| Crystal | System | Theory | Remark | Base-10 logarithm of the unimolecular rate constant from the adsorbed state in s⁻¹ at 250 °C |
|---|---|---|---|---|
| amorphous SiO2 with 4.1×10¹⁴ OH/cm² | reaction [C2H3O2]* + RuCp2 → C5H5* + [C2H3O2]Ru(C5H5) (RuCp2 = bis(cyclopentadienyl)ruthenium) at a full inhibitor layer of acetic acid (bound by AcOH + OH* → C2H3O2* + H2O; 3.4 per nm²), less one molecule per cell,, surface cell area 1.45 nm², p = 10 Pa | transition-state theory on HSE06-D3(BJ)//r2SCAN+rVV10 | not checked against measurements; from a constrained structure, not a true saddle; one patch of a glass that a learned potential made; the slab has a lower form; with estimated vibrations | -19.4 |